r²SCAN+rVV10 predicts that the band of the twist of CH2 bonded to Al and C (mixed with the rock of CH3 bonded to C; one mode per cell) at the reacting site after the step O-H* + AlEt3 → O-AlEt2* + C2H6 on hydroxylated monoclinic HfO2(-111), with 2.3 terminal OH and 2.3 bridging OH per nm² (1.3 nm² cell) (remark: the product may have lower forms) has a proportion of the band due to the named motion of 45 %. PBEsol on HSE06 geometries gives Mg_Si–Mg_Si in alpha-quartz SiO2 (charge -1, spin 1/2, about C1 symmetry, nucleus: Mg with 4 O at 1.84 to 2.20 Å, part of the defect, 4.64 Å from the atom with the most spin) a ²⁵Mg quadrupolar coupling constant CQ of 12.8 MHz and a spin density integrated over the atom's Voronoi cell of 0.000 electrons.